First-principles data

## H/Si(001)-(2×1), H-covered everywhere but the reaction site, reaction SiH3CH3(g) → SiH2CH3* + H* (dissociative adsorption) at the two atoms of one dimer (bare Si and bare Si), surface supercell of 2.36 nm²
transition-state theory on RPBE//r2SCAN+rVV10 results
remark: r2SCAN+rVV10 missed its lab check on barriers
log rate (base 10, s⁻¹ per free site) with the gas at 1 Torr as the initial state, at 400 °C: -1.4
log rate (base 10, s⁻¹ per free site) with the gas at 1 Torr as the initial state, at 600 °C: -0.7
log rate (base 10, s⁻¹ per free site) with the gas at 1 Torr as the initial state, at 800 °C: -0.2
log rate (base 10, s⁻¹ per free site) with the gas at 1 Torr as the initial state, at 1000 °C: 0.2

## amorphous SiO2 with 4.1 OH per nm², reaction O-H* + BCl3 → O-BCl2* + HCl (first ligand exchange), 1.45 nm² cell
transition-state theory on ωB97M-V//r2SCAN+rVV10 with a CCSD(T) cluster correction results
remark: r2SCAN+rVV10 missed its lab check on barriers; one patch of a glass that a learned potential made
log rate (base 10, s⁻¹ per free site) with the gas at 1 Torr as the initial state, at 300 °C: 4.1
log rate (base 10, s⁻¹ per free site) with the gas at 1 Torr as the initial state, at 400 °C: 3.6
log k (base 10, s⁻¹) referenced to the adsorbed state, T = 100 °C: 7.8
log k (base 10, s⁻¹) referenced to the adsorbed state, T = 200 °C: 8.9
log k (base 10, s⁻¹) referenced to the adsorbed state, T = 300 °C: 9.6
log k (base 10, s⁻¹) referenced to the adsorbed state, T = 400 °C: 10.1

## Cl-terminated Si(001)-(2×1), reaction SiCl2(g) + Cl* → SiCl3* (insertion in a surface bond) at a surface Ge atom next to Ge, surface supercell of 2.36 nm²
transition-state theory on rev-vdW-DF2//r2SCAN+rVV10 results
remark: not checked against measurements
log rate (base 10, s⁻¹ per free site) with the gas at 1 Torr as the initial state, at 400 °C: 1.1
log rate (base 10, s⁻¹ per free site) with the gas at 1 Torr as the initial state, at 600 °C: 1.2
log rate (base 10, s⁻¹ per free site) with the gas at 1 Torr as the initial state, at 800 °C: 1.3
log rate (base 10, s⁻¹ per free site) with the gas at 1 Torr as the initial state, at 1000 °C: 1.4
log k (base 10, s⁻¹) referenced to the adsorbed state, T = 400 °C: 10.1
log k (base 10, s⁻¹) referenced to the adsorbed state, T = 600 °C: 10.5